Task: estimate the r2SCAN+rVV10 result for t-phase HfO2 (space group P42/nmc) with 6.25 cation% Mg and 6.25 cation% Mo (σ = 0, single SQS configuration, Hf28Mg2Mo2O64) (remark: the tetragonal cell is distorted, and is tetragonal only on average).
Answer: ⟨Z*⟩ of Mg 2.34 e, ⟨Z*⟩ of Hf 5.26 e, ⟨Z*⟩ of Mo 5.97 e and ⟨Z*⟩ of O -2.56 e